Calculated properties

With r²SCAN+DMFT at 600 K with a fixed double counting, paramagnetic, we obtain for HfMnSb2 [P-3m1] (double counting: fixed, kelvin: 600) a DMFT-calculated electronic gap of the paramagnet of 0.0 eV, a largest screened local moment along one axis from paramagnetic DMFT of 3.59 Bohr magnetons and a largest equal-time local moment along one axis in DMFT of 3.73 Bohr magnetons.
With r²SCAN+DMFT at 600 K with a fixed double counting, paramagnetic, we obtain for β-iron monoboride [Pnma, orthorhombic] (double counting: fixed, kelvin: 600) a DMFT-calculated electronic gap of the paramagnet of 0.0 eV and a largest screened local moment along one axis from paramagnetic DMFT of 0.79 Bohr magnetons. When FeB (Pnma) is measured, the band gap is 0 eV (a metal, no gap).
Calculations on FeGa4Al [I4/mcm, tetragonal] (double counting: fixed, kelvin: 600) with r²SCAN+DMFT at 600 K with a fixed double counting, paramagnetic yield a DMFT-calculated electronic gap of the paramagnet of 0.0 eV, a DMFT mass enhancement 1/Z of 1.50 and a largest screened local moment along one axis from paramagnetic DMFT of 0.58 Bohr magnetons.
With r²SCAN+DMFT at 600 K with a fixed double counting, paramagnetic, we obtain for Fe2Co3Ge [P-3m1, trigonal] (double counting: fixed, kelvin: 600) a DMFT-calculated electronic gap of the paramagnet of 0.0 eV, a largest screened local moment along one axis from paramagnetic DMFT of 2.55 Bohr magnetons and a largest equal-time local moment along one axis in DMFT of 2.77 Bohr magnetons.
Calculations on Fe2Co3Al [P-3m1, trigonal] (double counting: fixed, kelvin: 600) with r²SCAN+DMFT at 600 K with a fixed double counting, paramagnetic yield a DMFT-calculated electronic gap of the paramagnet of 0.0 eV, a largest screened local moment along one axis from paramagnetic DMFT of 2.49 Bohr magnetons and a largest equal-time local moment along one axis in DMFT of 2.73 Bohr magnetons.
Calculations on Mn2Ga2Si [P-3m1, trigonal] (double counting: fixed, kelvin: 600) with r²SCAN+DMFT at 600 K with a fixed double counting, paramagnetic yield a DMFT-calculated electronic gap of the paramagnet of 0.0 eV.
With r²SCAN+DMFT at 600 K with a fixed double counting, paramagnetic, we obtain for dimanganese arsenide [P4/nmm, tetragonal] (double counting: fixed, kelvin: 600) a DMFT-calculated electronic gap of the paramagnet of 0.0 eV, a largest screened local moment along one axis from paramagnetic DMFT of 3.70 Bohr magnetons and a largest equal-time local moment along one axis in DMFT of 3.83 Bohr magnetons.
With r²SCAN+DMFT at 600 K with a fixed double counting, paramagnetic, we obtain for Mn4Rh2As3 [Amm2, orthorhombic] (double counting: fixed, kelvin: 600) a DMFT-calculated electronic gap of the paramagnet of 0.0 eV, a largest screened local moment along one axis from paramagnetic DMFT of 3.68 Bohr magnetons and a largest equal-time local moment along one axis in DMFT of 3.82 Bohr magnetons.
Calculations on Ba2NpMoO6 [I4/m, tetragonal] (double counting: following, kelvin: 600) with PBEsol+DMFT at 600 K with plain 5f bands, paramagnetic yield a DMFT-calculated electronic gap of the paramagnet of 0.0 eV, a largest screened local moment along one axis from paramagnetic DMFT of 2.12 Bohr magnetons and a largest equal-time local moment along one axis in DMFT of 2.51 Bohr magnetons.
With r²SCAN+DMFT at 600 K with a fixed double counting, paramagnetic, we obtain for Y3FeGe3 [C2/m, monoclinic] (double counting: fixed, kelvin: 600) a DMFT-calculated electronic gap of the paramagnet of 0.0 eV, a largest screened local moment along one axis from paramagnetic DMFT of 1.08 Bohr magnetons and a largest equal-time local moment along one axis in DMFT of 2.08 Bohr magnetons.
Calculations on Fe2Al2Se5 [P-3m1, trigonal] (double counting: following, kelvin: 600) with PBEsol+DMFT at 600 K, paramagnetic yield a DMFT-calculated electronic gap of the paramagnet of 0.4 eV, a largest screened local moment along one axis from paramagnetic DMFT of 3.78 Bohr magnetons and a largest equal-time local moment along one axis in DMFT of 3.81 Bohr magnetons.
Calculations on tetragonal spinel CuRh2O4 (double counting: fixed, kelvin: 600) with r²SCAN+DMFT at 600 K with no U on the anions and a fixed double counting, paramagnetic yield a DMFT-calculated electronic gap of the paramagnet of 0.0 eV, a DMFT mass enhancement 1/Z of 1.17, a Sommerfeld constant per formula unit calculated within DMFT of 17.6 mJ/(mol K²), a largest screened local moment along one axis from paramagnetic DMFT of 0.16 Bohr magnetons and a largest equal-time local moment along one axis in DMFT of 1.15 Bohr magnetons.
With r²SCAN+DMFT at 600 K with a fixed double counting, paramagnetic, we obtain for MnNi4 [I4/m] (double counting: fixed, kelvin: 600) a DMFT-calculated electronic gap of the paramagnet of 0.0 eV, a largest screened local moment along one axis from paramagnetic DMFT of 3.31 Bohr magnetons and a largest equal-time local moment along one axis in DMFT of 3.53 Bohr magnetons.
With r²SCAN+DMFT at 600 K, paramagnetic, we obtain for Ba2CuIrO6 [I4/m, tetragonal] (double counting: following, kelvin: 600) a DMFT-calculated electronic gap of the paramagnet of 0.0 eV, a largest screened local moment along one axis from paramagnetic DMFT of 0.79 Bohr magnetons and a largest equal-time local moment along one axis in DMFT of 0.92 Bohr magnetons.